[r2SCAN-D4//PBE0-D3(BJ)] gas-phase reaction Zn(OiPr)2 + H2O → Zn(OH)(OiPr) + iPrOH (remark: not checked against measurements): 298 K reaction enthalpy = 2.6 kJ mol⁻¹
[RPBE] Cl-decorated Σ11 (113)[1-10] STGB of FCC Rh, 1.19 solute atoms per nm² (remark: the same calculation in r2SCAN missed its lab check): segregation energy at the most stable site, relative to the most stable site in bulk Rh (negative = bound) = -0.74 eV
[PBEsol] Al3Zr [I4/mmm], randomly placed Zr vacancies, D023 structure, 2.9 per 100 lattice sites, or 12% of the Zr sites: typical nearest-neighbor distance d(Zr–Zr) = 3.96 angstrom, typical distance d(Zr–Al) to the closest Al atom = 2.81 angstrom, typical nearest-neighbor distance d(Al–Al) = 2.81 angstrom
[r2SCAN] InGaZnO4 [P2/m], H_{i}–O_{i} center, Ga and Zn ordered in rows, charge -1, C1 but nearly Cs symmetry, atom: the defect's O, with 1 H, 1 Ga, 2 Zn and 2 O as neighbours (remark: the defect has a further local mode, which wasn't calculated): highest single-atom vibrational wavenumber with all other atoms frozen = 942 cm^-1, ν̃_E (intermediate-stiffness axis, all other atoms fixed) = 629 cm^-1, lowest principal Einstein frequency of the atom with the rest of the lattice held fixed = 620 cm^-1
[harmonic transition-state theory on optB88-vdW//rev-vdW-DF2] the reaction Ni(cyclo[CCHCHCHCH])(CH2CHCH2)* → Ni(CH2CHCH2)* + cyclo[CCHCHCHCH]* on Ni-terminated δ-Ni2Si(100) (axes b < a < c) (remark: the same calculation in rev-vdW-DF2 missed its lab check on barriers): log10 of the forward rate coefficient in s⁻¹ at 200 °C = 7.3, log10 of the forward rate coefficient in s⁻¹ at 300 °C = 8.3, log10 of the forward rate coefficient in s⁻¹ at 400 °C = 9.0, log10 k_b (s⁻¹ per site, unit coverages) at 300 °C = 12.6
[harmonic transition-state theory on r2SCAN+rVV10//rev-vdW-DF2] loss of one O atom from adsorbed MoOCl2 to the Mo(110) surface, leaving MoCl2* and O* (remark: the same calculation in rev-vdW-DF2 missed its lab check on barriers; the saddle has no imaginary mode on a rigid slab): log10 of the forward rate coefficient in s⁻¹ at 200 °C = 10.7, log10 of the forward rate coefficient in s⁻¹ at 300 °C = 11.0, log10 of the forward rate coefficient in s⁻¹ at 400 °C = 11.2, log10 k_b (s⁻¹ per site, unit coverages) at 300 °C = 4.9
[B2GP-PLYP-D3(BJ)//ωB97X-D3(BJ)] the gas-phase ion-pair formation e⁻ + C2H5 → CH3⁺ + CH2⁻ + e⁻, parent molecule: ethyl radical (remark: not checked against measurements): thermochemical onset at 0 K = 13.40 eV
[PBEsol ΔSCF on r2SCAN+rVV10 geometries] CH3-functionalized a-SiO2 with 4.1 Si-CH3 sites per nm², C atom (in C5H8O2; bonded to O and 3 C; C-O 1.40 Å, C-C 1.50 to 1.52 Å) of reacted acetylacetone (enol) (turned into C6H11O2 (with CH3 from the slab, on Si)), coverage 0.69 per nm² (remark: its lab check passed, but had no case like this; one small patch, and a learned potential made the glass; other products may be lower): C 1s XPS peak position on a binding-energy scale zeroed at the adsorbate-free surface's vacuum level and calibrated with one measured line = 291.11 eV
[non-spin-polarized r2SCAN+rVV10//rev-vdW-DF2 in VASP] H-elimination step cyclo[C(CH2CH3)CH2CH2CH2CH2CH2]* → cyclo[C(CH2CH3)CH2CH2CH2CH2CH]* + H* on an Ru(10-11) slab (remark: the same calculation in rev-vdW-DF2 missed its lab check; these minima needn't be the lowest): E_a,fwd (from the adjacent pre-TS minimum) = 0.011 eV, activation energy for the back reaction from the local minimum just after the saddle point = 0.559 eV
[PBEsol ΔSCF on r2SCAN+rVV10 geometries] bare Cu(111) slab, O atom (bonded to 3 Cu of the surface) of reacted O3 (split into O2 (on Cu) and O (on Cu)), coverage 1.14 per nm² (remark: other products may be lower): E_B(O 1s) (E_F = 0, calibrated to one experimental line) = 529.02 eV
[PBE0-D3(BJ)//ωB97X-D3(BJ)] the gas-phase dissociative ionization e⁻ + MgH2 → MgH⁺ + H + 2 e⁻ (remark: not checked against measurements): thermochemical onset at 0 K = 9.86 eV
[ωB97X-D3(BJ)] gaseous Zr(allyl)Cl3⁻, doublet, anion of: (allyl)trichlorozirconium: Zr partial atomic charge (Hirshfeld) = 0.42 e, net charge on the allyl group from Hirshfeld population analysis = -0.39 e, lowest Hirshfeld partial charge on any Cl atom = -0.36 e, max. Hirshfeld charge on one Cl atom = -0.32 e, net Hirshfeld spin population at the Zr site = 0.54, Hirshfeld spin population on the allyl ligand = 0.35
[ωB97M-V//ωB97X-D3(BJ)] the gas-phase dissociative ionization e⁻ + B(NMe3) → B⁺ + NMe3 + 2 e⁻ (remark: not checked against measurements): thermochemical onset at 0 K = 9.15 eV
[HSE06 on r2SCAN geometries] a-InZnO (In:Zn = 5:1), Zn atom (bonded to 4 O; 2.86 Å from the defect) at an O vacancy holding two H (charge 0; as two H on metals; the missing O was bonded to 4 In and 1 Zn; nearest metals Zn at 1.7 Å, In at 2.4 Å, In at 2.6 Å, In at 2.7 Å and In at 2.7 Å) (remark: such values missed their lab check; a learned potential made the glass): ⁶⁷Zn NMR quadrupolar coupling parameter C_Q = -22.1 MHz
[scalar-relativistic Hartree-Fock] two-atom system of uncharged Cr and Co in free space, lowest electronic state found, relative to the separate atoms (remark: not checked against measurements): interaction energy at a separation of 0.2 Å = 11795.3 eV, interaction energy at a separation of 0.25 Å = 7146.0 eV, interaction energy at a separation of 0.3 Å = 4583.5 eV, interaction energy at a separation of 0.35 Å = 3106.5 eV, interaction energy at a separation of 0.4 Å = 2202.8 eV, interaction energy at a separation of 0.45 Å = 1575.6 eV
[r2SCAN on HSE06 geometries] β-Si3N4 [P6_3/m], V_{N}–V_{Si} center, charge 0, spin 1/2, on the N site with 3 Si at a mean 1.73 Å, about Cs symmetry, nucleus: N with 2 Si at 1.71 Å, with the most spin: ¹⁴N nuclear quadrupole coupling constant = 3.86 MHz, net unpaired spin inside the atomic Voronoi polyhedron = 0.689 electrons
[r2SCAN+rVV10] bare TiN(100) surface, (2,4-dimethylpentadienyl)(ethylcyclopentadienyl)ruthenium adsorbed on a full inhibitor layer of ethanol (bound by EtOH → C2H5O* + ½ H2; 6.7 per nm²), less one molecule per cell,, 1.78 nm² cell (remark: not checked against measurements): non-dissociative adsorption energy (negative if bound) = -0.71 eV
[ωB97M-V//r2SCAN+rVV10] amorphous Al2O3 surface with an F coverage of 7.2 nm⁻², reaction Al* + 3 F* + SiCl4(g) → Al vacancy + AlF2Cl(g) + SiFCl3(g) at a top Al atom (originally bonded to 2 O and 2 F), 1.11 nm² cell (remark: r2SCAN+rVV10 missed its lab check on which materials etch; one patch of a glass that a learned potential made; the surface is metastable, as it has a lower form): net reaction energy per atom removed = 2.85 eV
[ωB97X-D3(BJ)] gaseous RuMe4, name: tetramethylruthenium: distance from central Ru to ligand C = 1.986 angstrom, smallest angle between two Ru–C bonds at the same Ru atom = 109 degrees, widest C–Ru–C angle = 110 degrees
[B3LYP-D4/C-PCM with 12 explicit outer waters] [Hf(C4H3O6)(OH)(H2O)4]⁰(aq), square antiprismatic, singlet, ligand bound by 1 alcohol O and 2 carboxyl O, protonated at alcohol O; ligand, in any protonation state: L-tartrate: mean bond length from Hf to the ligand's alcohol O = 2.104 Å, d_av(Hf–O_carboxyl) = 2.215 angstrom, mean Hf–O(hydroxo) distance = 2.135 angstrom, d_avg(Hf–OH₂) = 2.288 angstrom, number of solute–H···OH₂ hydrogen bonds to the outer waters = 6, n_HB accepted from outer-shell waters = 7
[r2SCAN] diamond cubic Si, Pt_{Si}–Na_{i} center, net spin 1 μB at charge +2 and 0 μB at charge +1 (remark: the spin is unsure; the pair isn't bound at some charges; one charge would lose its carrier to a band; this method missed its lab check): E(2+/1+) - E_VBM = -0.09 eV, E_CBM - E(2+/1+) = 0.87 eV
[RPBE] MnP-type NiSi [Pnma], B on Si's site next to a vacancy of Si, in the lowest form on its migration path (remark: a rival form or path lies close; not checked against measurements): relaxation volume = -10.4 Å^3
[PBEsol] Ta [Im-3m], F_{i} (remark: not checked against measurements): ΔE_f relative to the most stable F site = 0.00 eV
[ωB97M-V//ωB97X-D3(BJ)] gas-phase dissociation WCp(CO)(NO) → WCp(NO) + CO (remark: not checked against measurements; far from the other functionals; the double hybrid and the other functionals disagree; a ground state's spin is unsure; spin-contaminated): BDE(0 K) = 2.26 eV
[r2SCAN+rVV10] single Ir adatom on free-standing pristine monolayer 1H-WSe2 under 4% biaxial tensile strain (remark: not checked against measurements; a trap on the path costs more to leave): cross-layer diffusion barrier starting at the landing site = 0.00 eV
[r2SCAN+rVV10] amorphous HfO2 film surface with an areal OH density of 6.7/nm², inhibitor layer of ethanol (bound by EtOH + OH* → C2H5O* + H2O), 1.19 nm² cell, 0.8 molecules per nm² (remark: one patch of a glass that a learned potential made): projected vdW area of the molecules per unit surface area, overlaps counted once = 0.15, maximum opening diameter = 10.2 angstrom, mean h_top of the molecules, measured from the surface = 3.3 angstrom
[rev-vdW-DF2] decomposition of surface-bound SiH3SiH2SiH2 to surface-bound SiH2SiH2 and SiH3 on silicon-terminated tetragonal MoSi2(112) (remark: this method missed its lab check): activation energy from the adsorbed reactant = 0.79 eV
[LAK + defect scattering theory] RhAl [Pm-3m], Mg_{Al} (remark: not checked against measurements): Δρ_0/c in the dilute limit = 0.763 μΩ cm per at.%
[transition-state theory on r2SCAN+rVV10] Al3O3N (amorphous), reaction Al-O + H2O → Al-OH + H-O of one molecule with one Al-O bond, at one 1.79 Å bond picked as typical, with the attacked Al bonded to 2 O and 2 N, and the leaving O to 3 Al at angles of 89° and 131° to the bond (remark: not checked against measurements; a learned potential made the glass; other bonds change too; includes the molecule's move from another atom, where it may react more easily; rough, as the saddle's unstable mode wasn't resolved; the attacked bond doesn't fully break; no tunnelling or back reaction): base-10 logarithm of the ZPE-inclusive rate prefactor in s⁻¹ at 25 °C = 13.3, base-10 logarithm of the ZPE-inclusive rate prefactor in s⁻¹ at 400 °C = 13.1, base-10 logarithm of the ZPE-inclusive rate prefactor in s⁻¹ at 900 °C = 13.0
[HSE06] V_O + N near the interface of a-Al2O3 on a-InGa3Zn2O8, 4.9 Å into the amorphous InGa3Zn2O8 from interface 1 (remark: one site in one model; includes a wider rearrangement of the stack; this method missed its lab check): ε(+3/+2) − E_VBM, a-InGa3Zn2O8 = 1.35 eV
[rev-vdW-DF2] CHCCCHCHC adsorbed on the Al/Ir-terminated IrAl(110) surface: adsorbate net charge from Bader charge analysis = -1.95 e, Δφ on adsorption at 1.02 nm² per adsorbate = -0.92 eV, maximum harmonic vibrational wavenumber of the adsorbate = 3079 cm^-1
[ωB97M-V//ωB97X-D3(BJ)] gas-phase dissociation NCl3⁻ (much stretched) → NCl2⁻ (as loosely held pieces) + Cl (remark: not checked against measurements): energy of dissociation at 0 K = 1.72 eV